We ran PET-OMAD-S (machine-learned potential) on AlInSb2 (space group P-4m2) and found that its energy of mixing ΔE_mix (reference states: AlSb and InSb, both in space group F-43m) is 8.486 meV/atom.

When a neutral vacant Te site (site 6 of 6) in CdHg3Zn2Te6 (space group P3m1) (36-atom cell, from the pure elements) is calculated with DFT-PBEsol, the defect formation energy is 1.23 eV.

We ran DFT-PBEsol on a (1 0 0)-oriented surface of RuIrNiSi6 (space group Imm2) (7.8 Å film) and found that its E_vac − EF is 4.87 eV.

We ran DFT-PBE on a neutral vacant Zr site (site 1 of 2) in HfZr2TiN4 (space group Pmm2) (32-atom cell, from the pure elements) and found that its defect formation energy is 4.53 eV.

We ran optB88-vdW on PtCu3Al6 (space group P3m1) and found that its N(E) within ~0.4 eV of EF is 0.261 states/eV per atom.

When InScO3 (space group R3c) is calculated with DFT-PBEsol, the a-axis length is 5.402 angstrom, the cell length c is 14.42 angstrom, the density is 5.682 g/cm³, the mean nearest-neighbour distance is 2.071 angstrom and the mean interatomic distance between scandium and its 6 nearest neighbouring atoms is 2.123 angstrom.

When Al4BSb3As2 (space group Cm) is calculated with DFT (LDA) (remark: doubtful: it includes the strain energy of another functional's geometry), the ΔHf is -0.09 eV atom⁻¹.

We ran r2SCAN+D3(BJ) on the (11-20) surface of Hg2STe (space group R3m) (8.8 Å film) (remark: doubtful: it includes the strain energy of another functional's geometry) and found that its specific surface energy is 0.20 J/m2.

We ran DFT (LDA) on Sb at the Ti position in HfTiSe4 (space group P-3m1) (1 in 4) and found that its N(E) within ~0.4 eV of EF is 0.255 states/eV per atom.

We ran DFT-r2SCAN on Ta substituting for W (site 3 of 4) in W7Mo (space group C2/m) (1 in 21) and found that its N(E) within ~0.4 eV of EF is 0.426 states/eV per atom.

We ran DFT-PBE on the (010) surface of In6P5As (space group Cm) (6.3 Å film) (remark: doubtful: it includes the strain energy of another functional's geometry) and found that its specific surface energy is 0.62 J/m2.

When a (11-20)-oriented surface of Co6Cu (space group R-3m) (3.7 Å film) is calculated with DFT-PBEsol, the magnetic moment is 1.54 μB per atom.